DFT results

Task: estimate the hybrid DFT (HSE06) result for a pair made of indium at the tin position and nitrogen at the oxygen position in tetragonal rutile SnO2 (remark: shallow levels aren't counted).
Answer: most negative stable charge state -1 e

Task: estimate the hybrid DFT (HSE06) result for a pair made of fluorine at the oxygen position and yttrium at the hafnium position in m-HfO2 (remark: the host may rearrange around Y_Hf(+1)).
Answer: binding energy Eb (Fermi level at the host's own trapped hole's level, positive means attraction) 0.13 eV

Q: What does r²SCAN with HSE06 band edges give for a zirconium self-interstitial in Sr2Zr7O16 (space group #148) (remark: further charges may be stable)?
A: The (4+/3+) transition level above the valence band is 3.59 eV, the (4+/3+) transition level below the conduction band is 2.08 eV, the (3+/2+) triple donor level above the valence band is 3.64 eV, the (3+/2+) triple donor level below the conduction band is 2.03 eV, the (2+/+) double donor level above the valence band is 4.17 eV and the (2+/+) double donor level below the conduction band is 1.50 eV.

Q: What does r²SCAN with HSE06 band edges give for hydrogen in an interstitial position in MgZn2(AsO4)2 (space group #14)?
A: The PL FWHM (300 K, hole capture, initial charge -1) is 0.75 eV.